DFT results

According to DFT-PBEsol, TiCrSe₂ (P-31m) (remark: doubtful) has a VRH Poisson's ratio of 0.228, a longitudinal wave speed cL in a polycrystal of 4.670 km/s, a polycrystalline transverse sound velocity of 2.772 km/s and a Debye temperature from elastic constants of 357.1 K.